Computed values

[HSE06] CuInGeO₄ (Cc, #9): computed maximum gap around the Fermi energy = 1.153 eV, computed energy gap between occupied and unoccupied states = 1.153 eV